When SnGe in F222 (-3.6% biaxial strain in the (100) plane, other dimensions held) is calculated with PET-MAD-S 1.6 (machine-learned potential), the E_strained − E_unstrained is 31.42 meV atom⁻¹ and the average in-plane stress (σxx + σyy)/2 (tensile > 0) is -6.618 GPa. When cubic CsCdCl3 in Pm-3m (+1.5% biaxial strain in the (001) plane) is calculated with BLYP, the E_strained − E_unstrained is 2.074 meV atom⁻¹ and the average in-plane stress (σxx + σyy)/2 (tensile > 0) is 0.672 GPa. We ran PBE+D3(BJ) on Si6GeSn5 in Cm (+2.25% shear strain between [010] and [001]) and found that its E_strained − E_unstrained is 0.904 meV atom⁻¹ and its tangential stress is 0.456 GPa. We ran PET-MAD-S 1.6 (machine-learned potential) on ZrWTe8 in P422, #89 ((001) plane strained biaxially by +3.6%, remaining dimensions unchanged) and found that its E_strained − E_unstrained is 17.80 meV atom⁻¹ and its average in-plane stress (σxx + σyy)/2 (tensile > 0) is 2.088 GPa. When InAlPBi in R3m, #160 (biaxial ε∥ = -3%, (0001) plane) is calculated with LDA, the E_strained − E_unstrained is 20.29 meV atom⁻¹ and the average in-plane stress (σxx + σyy)/2 (tensile > 0) is -4.089 GPa. We ran PBE on an atomically thin sheet of BN (+1% in-plane biaxial strain) and found that its E_strained − E_unstrained is 5.826 meV atom⁻¹ and its avg. in-plane σ2D (tension > 0) is 3.386 N/m. When willemite-II Si3N4 in I-43d (-1% biaxial strain in the (001) plane) is calculated with LDA, the E_strained − E_unstrained is 2.121 meV atom⁻¹ and the average in-plane stress (σxx + σyy)/2 (tensile > 0) is -3.576 GPa. We ran bond-order (force field) on Cd2SeTe in P3m1, #156 ((0001) plane strained biaxially by +3%, remaining dimensions unchanged) and found that its E_strained − E_unstrained is 17.16 meV atom⁻¹ and its average in-plane stress (σxx + σyy)/2 (tensile > 0) is 2.760 GPa.